| Crystal | Space group | Case | Functional | Remark | Result |
|---|---|---|---|---|---|
| tetragonal scheelite BiVO4 | - | vacant vanadium site (Va_{V}), in the growth limit that most favours this defect | r2SCAN with HSE06 band edges | - | midgap formation energy 4.20 eV |
| BaZnP2O7(100) surface | P-1 | O-terminated, with O and BaZnO beneath, from the bulk band edges | HSE06 | - | IP 8.12 eV |
| LiCeP4O12(20-1) surface | C2/c | O-terminated, with O and P beneath, from the bulk band edges | HSE06 | - | IP 8.13 eV |
| TiGeO4 | P2_1/c | vacant oxygen site (VO), Wyck. 4e, frac. coords [0.35, 0.7, 0.66] | r2SCAN with HSE06 band edges | further charges may be stable | PL FWHM (300 K, hole capture, initial charge 0) 0.69 eV |
| ZnSe | - | chlorine–aluminum defect pair (ClSe–AlZn) | HSE06 | the host may rearrange around Al_Zn–Cl_Se(0) | binding energy for n-type limit, EF = Ec (energy cost of separating the pair) 0.19 eV; binding energy for neutral defects (energy cost of separating the pair) 0.19 eV |
| TlTbSe2(10-14) surface | R-3m | Se-terminated, with TlTb beneath, from the bulk band edges | HSE06 | 4f levels left out | electron affinity (EA) 2.54 eV |
| Ca3CuIrO6 | C2/c | (010) surface, ending in Ca2O2 over Ca | r²SCAN | - | local magnetic moment of the topmost Cu atoms 0.62 Bohr magnetons; local magnetic moment of the topmost Ir atoms 0.42 Bohr magnetons |
| GaAl2N3 | Cc | interstitial aluminum (Al_{i}) | r2SCAN with HSE06 band edges | - | PL FWHM (300 K, hole capture, initial charge +1) 0.63 eV |
| polar orthorhombic ZrO2 | - | substitutional titanium impurity at the zirconium site (TiZr) | r2SCAN with HSE06 band edges | - | (2+/0) charge transition level above the VBM 0.89 eV; (2+/0) charge transition level below the CBM 4.61 eV; (0/-) charge transition level above the VBM 4.01 eV; (0/-) charge transition level below the CBM 1.48 eV; (-/2-) charge transition level above the VBM 4.84 eV; (-/2-) charge transition level below the CBM 0.65 eV |
| smithsonite (ZnCO3) | R-3c | substitutional lithium impurity at the zinc site (LiZn) | r2SCAN with HSE06 band edges | further charges may be stable | zero-phonon line energy E_ZPL for capture of an electron by the defect with charge 0 4.84 eV; dFC (electron capture, initial charge state 0) 1.08 eV; average vibrational quantum for electron capture by a centre of charge 0 92 meV; lower bound to the Huang-Rhys S factor for electron capture at a centre in charge state 0 11.6; classical electron capture barrier for charge state 0 3.29 eV; emission peak energy for radiative electron capture in charge state 0 3.76 eV |
| YBi(PO4)2 | I-4m2 | substitutional zirconium impurity at the yttrium site (ZrY) | r2SCAN with HSE06 band edges | - | zero-phonon line (ZPL) for hole capture at q = 0 4.47 eV; Franck-Condon shift dFC for capture of a hole by a center of charge 0 1.09 eV; average phonon energy ⟨ħω⟩ for hole trapping at a defect of charge 0 83 meV; lower bound on the Huang–Rhys factor S for hole capture in charge state 0 13.2; classical barrier height Eb for nonradiative h⁺ capture at q = 0 2.61 eV; luminescence band maximum for radiative capture of a hole by the defect with charge 0 3.38 eV |
| CaLu1.5Al0.5O4 | Pnma | randomly substituted solid solution | r²SCAN | - | mean nearest-neighbour Lu–O distance 2.22 angstrom; mean nearest-neighbour Al–O distance 2.02 angstrom |